Simulation summary

1. beta-gallia, oxygen-site sulfur, threefold (two octahedral Ga neighbors) O site, neutral, 1e20 defects/cm³, 300 K, relaxation-time approximation: HSE06 (partly with r²SCAN force constants) + T-matrix and Boltzmann transport (remark: the same calculation in r2SCAN missed its lab check) phonon frequency at 50% cumulative lattice thermal conductivity 2.2 THz, phonon mean-free-path threshold below which 50% of heat conduction occurs 78 nm
2. 4H-carborundum, silicon-site lead, 4H polytype, hexagonal (h) Si site, neutral, 1e20 defects/cm³, 300 K, relaxation-time approximation: HSE06 (partly with r²SCAN force constants) + T-matrix and Boltzmann transport (remark: the same calculation in r2SCAN missed its lab check; from a small supercell, whose images affect the defect strongly) phonon frequency at 50% cumulative lattice thermal conductivity 6.7 THz, phonon mean-free-path threshold below which 50% of heat conduction occurs 79 nm